{"formula": "PdNi3Ge2", "sg": "P4mm", "xc": "LDA", "calculated band gap [eV]": 0.00}